Simulation summary

Task: estimate the transition-state theory on r2SCAN+rVV10 result for MoCl5 adsorbed on a full inhibitor layer of butyltrihydroxysilane (bound by Si(nBu)(OH)3 + H* → SiC4H11O2* + H2O; 2.8 per nm²) on OH-terminated amorphous SiO<sub>2</sub> (4.1 OH nm⁻²) (1.45 nm² surface unit cell) (remark: not checked against measurements; one patch of a glass that a learned potential made; the slab has a lower form; with estimated vibrations).
Answer: Arrhenius activation energy of molecular desorption (400 °C) 1.08 eV, log10 of the prefactor of molecular desorption in s⁻¹ (400 °C) 17.4, log10 of the rate constant of molecular desorption in s⁻¹ (250 °C) 7.0, log10 of the rate constant of molecular desorption in s⁻¹ (400 °C) 9.4 and log10 of the rate constant of molecular desorption in s⁻¹ (550 °C) 10.8